Task: estimate the HSE06 on r²SCAN geometries result for an O atom (neighbours In at 2.09 Å (which has 3 O), In at 2.20 Å (5 O), In at 2.30 Å (6 O); 3.23 Å from the defect) at an O vacancy (charge 0; the missing O was bonded to 3 In and 1 Ga; nearest metals In at 1.5 Å, In at 2.1 Å, In at 2.4 Å, Ga at 2.8 Å and In at 3.7 Å) in amorphous InGaZnO4 (cooled at 270 K/ps) (remark: such values missed their lab check; a learned potential made the glass).
Answer: ¹⁷O quadrupole coupling constant (C_Q) 4.95 MHz and EFG tensor asymmetry 0.83

Q: What does r²SCAN give for an O atom (bonded to 4 Zn at 1.91 to 2.01 Å) in In-Zn-O in the amorphous phase (In:Zn at. ratio 1:2) (defect-free, melt-quenched sample 2) (remark: such values missed their lab check; a learned potential made the glass)?
A: The ¹⁷O quadrupole coupling constant (C_Q) is 1.81 MHz and the EFG tensor asymmetry is 0.22.

Q: What does HSE06 on r²SCAN geometries give for an O atom (neighbours Zn at 1.92 Å (which has 4 O), Zn at 2.01 Å (3 O), Zn at 2.07 Å (4 O), Zn at 2.14 Å (4 O); 2.5 Å from the defect) at an O vacancy holding one H (charge +1; as H on metal; the missing O was bonded to 1 In and 3 Zn; nearest metals Zn at 1.8 Å, In at 2.1 Å, Zn at 2.3 Å, Zn at 2.5 Å and Zn at 3.6 Å) in amorphous In-Ga-Zn oxide (In:Ga:Zn = 1:1:2) (remark: such values missed their lab check; a learned potential made the glass; the sign means little, as η is near 1)?
A: The ¹⁷O quadrupole coupling constant (C_Q) is 1.79 MHz and the EFG tensor asymmetry is 0.92.

Q: What does LAK on r²SCAN geometries give for an O atom (bonded to 3 Ga; 3.29 Å from the defect) at interstitial H (charge -1; as a hydroxyl; nearest metals Ga at 2.5 Å, Zn at 2.5 Å, Ga at 2.6 Å, In at 3.0 Å and Zn at 3.4 Å) in amorphous 1:3:2 indium-gallium-zinc oxide (remark: such values missed their lab check; a learned potential made the glass; metals trap two of the electrons, and in HSE06 such forms are almost never as stable as charge +1)?
A: The ¹⁷O quadrupole coupling constant (C_Q) is 5.40 MHz.